Computed values

Ag3Zn3Ge2 [#25], (001) in-plane biaxial strain of +2.4% by DFT-r2SCAN => atomic volume 16.8 Å³ per atom